Zn on Sn's site next to Zn on Sn's site in rutile SnO2 [P42/mnm] (charge -3, spin 1/2, about Cs symmetry, nucleus: Sn with 6 O at 2.05 to 2.07 Å, 4.81 Å from the atom with the most spin, mean of 2 alike) was studied in HSE06 (remark: the isotropic part lacks core polarization), where its tin-119 hyperfine tensor eigenvalue with the smallest absolute value equals 6.51 MHz, its intermediate-magnitude principal component of the tin-119 hyperfine interaction equals 8.79 MHz and its A(¹¹⁹Sn) principal value (largest in magnitude) equals 8.86 MHz.